We ran r²SCAN-D4//ωB97X-D3(BJ) on the gas-phase bond fission of YCl2I yielding YClI + Cl (remark: not checked against measurements) and found that its bond dissociation energy D_0 is 5.35 eV.

When the gas-phase bond fission of CF2ClI yielding CFClI + F is calculated with r²SCAN-D4//ωB97X-D3(BJ) (remark: not checked against measurements), the bond dissociation energy D_0 is 4.67 eV.

We ran PBE0-D3(BJ)//ωB97X-D3(BJ) on the gas-phase dissociation InBr3(NHMe2) → InBr3 + HNMe2 (remark: not checked against measurements) and found that its bond dissociation energy D_0 is 1.40 eV.

We ran PBE0-D3(BJ)//ωB97X-D3(BJ) on the gas-phase bond fission of LaH2(NH2) yielding LaH(NH2) + H (remark: not checked against measurements) and found that its bond dissociation energy D_0 is 2.81 eV.

We ran CCSD(T)//ωB97X-D3(BJ) on the loss of one Ca atom from Ca(O2CH) to give O2CH in the gas phase (remark: not checked against measurements) and found that its bond dissociation energy D_0 is 4.85 eV.

We ran B2GP-PLYP-D3(BJ)//ωB97X-D3(BJ) on the gas-phase bond fission of SiCl2I yielding SiClI + Cl (remark: not checked against measurements) and found that its bond dissociation energy D_0 is 2.91 eV.

We ran r²SCAN-D4//ωB97X-D3(BJ) on gas-phase GeH(NH2)3 fragmentation yielding GeH(NH2)2 and NH2 (remark: not checked against measurements) and found that its bond dissociation energy D_0 is 3.42 eV.

We ran B2GP-PLYP-D3(BJ)//ωB97X-D3(BJ) on the gas-phase dissociation GaH(OiPr) → Ga(OiPr) + H (remark: not checked against measurements) and found that its bond dissociation energy D_0 is 0.97 eV.